First-principles data

wurtzite GaN (P63mc), As on N's site next to B on Ga's site, charge +1, spin 1/2, about Cs symmetry, nucleus: N with 4 Ga at 1.93 to 1.96 Å, 3.38 Å from the atom with the most spin, mean of 2 alike by hybrid DFT (HSE06) → ¹⁴N principal hyperfine coupling constant (smallest in magnitude) 2.26 MHz, ¹⁴N principal hyperfine coupling constant (middle by magnitude) 2.26 MHz, largest-magnitude principal component of the nitrogen-14 hyperfine interaction 8.04 MHz, core polarisation term of the ¹⁴N isotropic HFCC -1.90 MHz
amorphous In-Zn oxide (In:Zn = 1:3), O atom (bonded to 1 In and 3 Zn; 2.75 Å from the defect) at an O vacancy holding two H (charge +2; as one H on metal and a hydroxyl; the missing O was bonded to 3 In and 1 Zn; nearest metals Zn at 1.7 Å, In at 2.0 Å, In at 2.6 Å, In at 3.0 Å and In at 3.6 Å) by LAK on r²SCAN geometries (remark: such values missed their lab check; a learned potential made the glass) → ¹⁷O QCC (C_Q) 3.36 MHz
amorphous CaMgSi2O6, reaction Si-O + HF → Si-F + H-O of one molecule with one Si-O bond, at one 1.67 Å bond picked as typical, with the attacked Si bonded to 4 O, and the leaving O to 2 Si and 1 Ca at angles of 88° and 111° to the bond by r²SCAN on r²SCAN+rVV10 geometries (remark: barely checked against measurements; a learned potential made the glass; other bonds change too; probably about 0.2 eV too low, to judge by coupled cluster on molecules; the search is unsure in glasses with a metal; includes the molecule's move from another atom, where it may react more easily) → barrier to reaction from the molecule's energetically most favourable state beside the bond 1.26 eV
amorphous indium-gallium oxide (1:2 In:Ga), O atom (bonded to 3 Ga; 2.55 Å from the defect) at an O vacancy holding one H (charge +1; as H on metal; the missing O was bonded to 1 In and 2 Ga; nearest metals Ga at 1.9 Å, In at 2.2 Å, Ga at 2.3 Å, Ga at 3.1 Å and Ga at 3.7 Å) by DFT (r2SCAN) (remark: such values missed their lab check; a learned potential made the glass) → ¹⁷O QCC (C_Q) 5.11 MHz, EFG tensor asymmetry 0.19